orthorhombic RbI3 (Pnma, orthorhombic); r2SCAN+D3(BJ); calculated largest spacing between adjacent energy levels near the Fermi level 2.022 eV; calculated occupied-unoccupied gap 2.022 eV